First-principles data

r2SCAN, from the optical spectrum gives ZrPdGa (P$\bar{6}$2m, #189) an intraband plasma frequency of 2.72 eV.

Experimentally, Y2S3 (P21/m) has a formation enthalpy of -1180 kJ/mol (298 K). r2SCAN+rVV10 gives Y2S3 (Ia-3) (no spin) a ΔH$_f$ of -2.42 eV per atom.